Calculated properties

We ran transition-state theory on rev-vdW-DF2//r2SCAN+rVV10 on the reaction N-H* + N-SiH(NMe2)2* → (N)2SiH(NMe2)* + HNMe2 (later ligand exchange; following N-H* + SiH(NMe2)3 → N-SiH(NMe2)2* + HNMe2; the grafted Si is bonded to one NH of the surface) on β-Si3N4(0001) substrate with reactive-site densities of 6.0 NH2/nm² and 6.0 NH/nm² (1.50 nm² surface cell) (remark: r2SCAN+rVV10 missed its lab check on barriers; a lower path may exist; may be largely strain) and found that its log10 of k in 1/s for the activated step at a temperature of 100 °C is -19.8, its log10 of k in 1/s for the activated step at a temperature of 200 °C is -13.1, its log10 of k in 1/s for the activated step at a temperature of 300 °C is -8.7 and its log10 of k in 1/s for the activated step at a temperature of 400 °C is -5.6.
We ran r2SCAN+rVV10//rev-vdW-DF2 on splitting of chemisorbed CHCHCHCHCH into adsorbed CHCHCCHCH and a hydrogen adatom on Si-terminated NiSi2(111) (remark: not checked against measurements) and found that its Δ_rE for separately adsorbed species is -0.29 eV.
We ran r2SCAN+rVV10 on hexafluoroacetylacetone (enol) adsorbed on bare β-Ga2O3(010) (not dissociated, surface concentration 0.73E14 cm-2) (remark: the surface is metastable, as it has a lower form; at best metastable, as a reacted form is lower in r2SCAN+rVV10; a bond of the surface opens) and found that its closest bonding distance of adsorbate O to surface Ga is 1.85 Å, its closest bonding distance of adsorbate C to surface O is 1.38 Å, its largest adsorption-induced change in C-O bond length is 0.192 Å, its largest adsorption-induced change in C-C bond length is 0.084 Å and its largest adsorption-induced change in C-F bond length is 0.068 Å.
When atomic O adsorbed on α-cristobalite SiO2(101) with 4.9 Si-CH3 per nm² (adsorbate surface density 0.61 × 10¹⁸ m⁻²) is calculated with r2SCAN+rVV10 (remark: at best metastable, as a reacted form is lower in r2SCAN+rVV10), the total Bader charge summed over the adsorbate atoms, net of nuclear charge is -0.06 e, the adsorption-induced vacuum level shift is 0.02 eV and the absolute Hirshfeld spin moment of the adsorbate is 1.89 μ_B.
When gaseous BMeBr (name: bromo(methyl)boron) is calculated with ωB97X-D3(BJ), the zero-point energy is 1.062 eV, the minimum harmonic frequency ω_min is 62 cm^-1 and the ω_max (harmonic) is 3153 cm^-1.
When the reaction [C4H4N]* + Mo(CO)6 → [C4H4N]Mo(CO)5* + CO at a full inhibitor layer of pyrrole (bound by pyrrole → C4H4N* + ½ H2; 4.6 per nm²) on bare Mo(110) surface (1.54 nm² supercell, gas pressure 10 Pa) is calculated with transition-state theory on optB88-vdW//r2SCAN+rVV10 (remark: not checked against measurements; with estimated vibrations), the log10(net TOF / s⁻¹) at 150 °C, without competing reactions is -6.5, the log10(net TOF / s⁻¹) at 250 °C, without competing reactions is -6.0 and the log10(net TOF / s⁻¹) at 350 °C, without competing reactions is -5.5.
When the bond scission of adsorbed CH2CHCH that gives CHCHCH* and H* on rhodium (211) is calculated with RPBE//rev-vdW-DF2, the E_TS − E_IS, with the adsorbed reactant as initial state is 0.66 eV.
We ran GGA-PBEsol on perovskite SrTiO3 with 3 Sr replaced by Ba in a supercell of 4 formula units (lowest arrangement found, (001) film at -1% biaxial strain, space group Pm) (remark: not checked against measurements; functionals give different space groups; for one orientation of the dopants) and found that its min. optical phonon freq. at Γ (20 atoms/cell, no NAC) is 68 cm^-1 and its ω_max(Γ) (optical modes, 20-atom cell, no LO-TO splitting) is 787 cm^-1.
When the F + Hg system (two neutral atoms in free space) (energetically most favorable electronic state identified) is calculated with scalar-relativistic r2SCAN, the energy of the HOMO with the atoms 2 Å apart is -6.94 eV.
When a lone Mo adatom on the Bi-alloyed Ru(0001) surface, with Bi in 25% of top-layer sites is calculated with transition-state theory on PBEsol (remark: not checked against measurements; a lower route may have been missed; the adatom is metastable, as it's lower once it enters or rearranges the surface; the clean slab's structure differs between functionals; the added element's arrangement is assumed; the prefactor is assumed, and may be tenfold off), the exchange frequency per pathway with a surface atom at 25 °C is 4.5e-06 s⁻¹, the exchange frequency per pathway with a surface atom at 100 °C is 0.025 s⁻¹, the exchange frequency per pathway with a surface atom at 250 °C is 500 s⁻¹ and the exchange frequency per pathway with a surface atom at 400 °C is 130000 s⁻¹.
When Zr on Al's site in wurtzite AlN (P63mc) (charge +1, no free-carrier scattering, 1e20 defects/cm³) is calculated with r2SCAN + T-matrix and Boltzmann transport (remark: this method missed its lab check on dopants that give free carriers), the average phonon-defect scattering rate at 2 THz due to the mass difference only is 0.81 ns⁻¹, the average phonon-defect scattering rate at 3 THz due to the mass difference only is 6.0 ns⁻¹, the average phonon-defect scattering rate at 4 THz due to the mass difference only is 38 ns⁻¹, the average phonon-defect scattering rate at 6 THz due to the mass difference only is 200 ns⁻¹, the average phonon-defect scattering rate at 8 THz due to the mass difference only is 60 ns⁻¹ and the average phonon-defect scattering rate at 12 THz due to the mass difference only is 63 ns⁻¹.
We ran ωB97M-V//ωB97X-D3(BJ) on the gas-phase dissociation SiMeCl⁻ → SiCl⁻ + CH3 (remark: not checked against measurements) and found that its energy change on dissociation at 0 K is 2.81 eV.
We ran r2SCAN ΔSCF on a defect pair of tungsten replacing indium and an indium vacancy defect in bixbyite In2O3 (Ia-3) (charge 0, on the In site with 6 O at 2.18 Å and the In site with 6 O at 2.13 to 2.23 Å, atom: W with 6 O at 1.81 to 2.15 Å, part of the defect) (remark: such values missed their lab check, which had only other elements) and found that its initial-state W 4f binding-energy shift with respect to the W_In defect with charge +3 is -1.17 eV.
We ran r²SCAN on an O vacancy with added H near the interface of amorphous HfO2 on amorphous InGa3Zn2O8 (0.7 Å into the amorphous InGa3Zn2O8 from interface 2) (remark: one site in one model; a lower structure may be missing; the passivant doesn't stay bonded at the defect; a nearby site is lower; a lower state of another sort isn't counted; includes a wider rearrangement of the stack; its depth differs with its charge; not checked against measurements) and found that its energy gain on capture of a free H atom (positive if bound), Fermi level at the a-InGa3Zn2O8 valence band maximum is 4.31 eV, its hydrogen binding energy (positive when bound, relative to the free atom) for a midgap Fermi level in amorphous InGa3Zn2O8 is 3.45 eV and its dissociation energy for release of a free H atom, E_F = E_CBM of a-InGa3Zn2O8 is 2.60 eV.
We ran RPBE//rev-vdW-DF2 on the reaction CoCl2* + Si* → CoCl* + SiCl* on Co/Si-terminated CoSi(100) (remark: the saddle is only one stage's, and another may be higher; the barrier may be too low, as DFT didn't follow the whole path; DFT didn't follow the whole path; the top lies below the separated reactants or products) and found that its E_a relative to separately adsorbed reactants is -0.08 eV.
When a Zn atom (bonded to 4 O; 3.39 Å from the defect) at interstitial H (charge -1; as H on metal; nearest metals Ga at 1.6 Å, Ga at 1.8 Å, Ga at 2.6 Å, Zn at 2.7 Å and Zn at 3.4 Å) in amorphous InGaZnO4 with a low mass density of 5.24 g cm⁻³ is calculated with LAK on r2SCAN geometries (remark: such values missed their lab check; a learned potential made the glass; usually not the lowest form at this charge), the C_Q(⁶⁷Zn) is -9.1 MHz.
When the V + Nb system (two neutral atoms in free space) (lowest electronic state found, unrestricted calculation) is calculated with scalar-relativistic r2SCAN, the net number of unpaired spins at a separation of 0.25 Å is 2, the net number of unpaired spins at a separation of 0.3 Å is 2, the net number of unpaired spins at a separation of 0.35 Å is 4, the net number of unpaired spins at a separation of 0.4 Å is 4, the net number of unpaired spins at a separation of 0.45 Å is 2 and the net number of unpaired spins at a separation of 0.5 Å is 0.00.
When copper interstitial in amorphous SiOCN with 11% hydrogen (+1 charge state, average over supercells) is calculated with DD-PBE0 on r2SCAN geometries (remark: not checked against measurements; the glass is a bond-switching model), the barrier to diffuse 10 Å from its lowest-energy site is 1.09 eV.
When nitrogen vacancies in GaN (defect charge of +1) is calculated with r2SCAN + T-matrix (remark: not checked against measurements; the defect's scattering is probably a little low; a weak resonance can come from the cell's size; a lower structure may have been missed; this charge state may not be the stable one), the phonon-scattering resonance frequency f_res is 2.5 THz.
We ran r2SCAN+rVV10 on an unsupported (010) nanosheet comprising 6 cationic layers of antipolar Pbca-ZrO2 (indexed with a = 10.1 Å, b = 5.3 Å, c = 5.1 Å, clean slab biaxially strained by +3%) (remark: not checked against measurements) and found that its σ_xx of the identically strained bulk (x ∥ 5.24 Å in-plane lattice vector, tensile > 0) is 12.18 GPa, its normal stress in the film plane at 90° to the 5.24 Å cell edge for bulk material under identical strain (compression negative) is 11.42 GPa and its magnitude of the in-plane shear stress along the 5.24 Å cell edge in the bulk crystal at the same strain is 0.00 GPa.
When SiMe3Cl adsorbed on hydroxylated monoclinic HfO2(-111), with 2.3 terminal OH and 2.3 bridging OH per nm² (coverage 0.76 per nm², reacted: split into SiC3H9 (on O) and Cl (on Hf), 1 Si-Cl bond opened) is calculated with rev-vdW-DF2//r2SCAN+rVV10 (remark: not checked against measurements; other products may be lower), the ΔE_ads, reactive, from the gas phase (exothermic < 0) is -1.59 eV.
We ran r2SCAN with HSE06 band edges on copper replacing hafnium in triclinic ZrHfO4 (P-1) (ordered alloy, under the most favorable growth conditions for the defect, Δμ_Cu = -0.47 eV and Δμ_Hf = -9.21 eV relative to the elemental phases) (remark: not checked against measurements) and found that its ΔE_f(q = -3) with the Fermi energy at the VBM is 10.39 eV and its ΔH_f (E_F = E_VBM + E_g/2) is 1.03 eV.
We ran harmonic transition-state theory on r2SCAN+rVV10//rev-vdW-DF2 on chlorine-assisted abstraction H2O* + Cl* → HCl* + OH* on Ni-terminated δ-Ni2Si(100) (axes b < a < c) (remark: the same calculation in rev-vdW-DF2 missed its lab check on barriers; a lower minimum lies just before the saddle) and found that its log10(k_f/s⁻¹) at 200 °C, per site at unit coverages is 5.0, its log10(k_f/s⁻¹) at 300 °C, per site at unit coverages is 6.2 and its log10(k_f/s⁻¹) at 400 °C, per site at unit coverages is 6.9.
When a lone Mo adatom on the Cr-alloyed Co(0001) surface, with Cr in 25% of top-layer sites is calculated with r2SCAN+rVV10 (remark: this method missed its lab check on metal adatoms; the added element's arrangement is assumed), the E_ads (vs. isolated atom, negative = bound) is -3.753 eV.
We ran r²SCAN on the hop of a host Al atom into an adjacent Al vacancy in tetragonal NbAl3 (I4/mmm) (2.71 Å hop from the Al 4d site to a symmetry-equivalent site, Δr = (-0.5, 0.5, 0) in fractional coordinates, D022 phase) (remark: not checked against measurements) and found that its saddle-point energy relative to the initial state is 0.58 eV.
When iridium in an interstitial position in Si (spin-polarized, total moment 1 μB at charge state 0 and 0 μB at charge state -1) is calculated with HSE, the total mass-weighted distortion ΔQ (0/-1) is 3.84 amu^½ Å and the largest shift in atomic position between the relaxed 0 and -1 charge states is 0.25 Å.
When SnO2 (P42/mnm) with Mo on 2.08% of the Sn sites (5.7×10²⁰ cm⁻³) (periodic array of neutral dopants, at the undoped r2SCAN lattice, no spin-orbit coupling) is calculated with TASK on r2SCAN geometries (remark: not checked against measurements), the Mo share of the CB edge is 0.3 % and the CBM spin splitting (minority − majority) is 0.011 eV.
We ran r2SCAN+rVV10 on one HCl molecule in organosilicate glass (SiCOH) with two methyl groups to three Si (modelled as Si27C18O45H54) (at one cell's lowest site, centred 2.73 Å from the nearest atom of the undisturbed glass, closest contact H to O 1.92 Å) (remark: not checked against measurements; the glass is a bond-switching model) and found that its solution energy (relative to the free gas, negative if bound) is -0.54 eV and its zero-point energy (ZPE) contribution to the energy of solution is 0.05 eV.
We ran r2SCAN-D4//ωB97X-D3(BJ) on gaseous TaCl4(StBu) (name: (tert-butanethiolato)tetrachlorotantalum) (remark: not checked against measurements) and found that its IP_vert is 9.37 eV, its adiabatic IP is 8.34 eV, its vertical first electron affinity is 2.10 eV, its adiabatic electron affinity is 2.35 eV and its VDE (anion) is 2.56 eV.
When amorphous Al2O3 bearing 7.2 OH per nm², with adsorbed CF3COOH (not dissociated, surface concentration 0.90E14 cm-2) is calculated with r2SCAN+rVV10 (remark: not checked against measurements; one small patch, and a learned potential made the glass; the surface is metastable, as it has a lower form; at best metastable, as a reacted form is lower in r2SCAN+rVV10), the ΔE_ads (negative means binding) is -1.41 eV.
When an O atom (bonded to 2 In, 1 Ga and 1 Zn at 2.05 to 2.24 Å) in amorphous In-Ga-Zn oxide (In:Ga:Zn = 2:2:1) (defect-free, quenched sample 2) is calculated with LAK on r2SCAN geometries (remark: such values missed their lab check; a learned potential made the glass), the ¹⁷O quadrupole coupling C_Q (eQV_zz/h) is -2.97 MHz.
When the reaction SiCl2N(C(CH3)(NCH3))(CH3)* → SiClN(C(CH3)(NCH3))(CH3)* + Cl* on Si-terminated MnP-type RhSi(011) (axes b < a < c) is calculated with rev-vdW-DF2, the Si–Cl distance in the transition state, breaking bond is 2.33 Å, the imaginary frequency of the transition state (magnitude, rigid slab) is 25 cm^-1, the q_ads(TS), net Bader charge is -0.22 e and the zero-point energy correction to the forward activation energy is -0.02 eV.